crystal & system & method & remark & log10 of the defect diffusion coefficient in cm²/s at 100 °C, with the Fermi level at the CBM and trapping at charge -1 & log10 of the defect diffusion coefficient in cm²/s at 200 °C, with the Fermi level at the CBM and trapping at charge -1 & log10 of the defect diffusion coefficient in cm²/s at 300 °C, with the Fermi level at the CBM and trapping at charge -1 & log10 of the defect diffusion coefficient in cm²/s at 400 °C, with the Fermi level at the CBM and trapping at charge -1 \\
\hline
H_i in a-Ga-Zn-O (Ga:Zn = 5:1) & 174-atom sample no. 5 & HISS + transition-state theory with r²SCAN prefactors & a learned potential made the glass; the activation energy is too high, to judge by measurements & -27.3 & -21.9 & -18.3 & -15.8 \\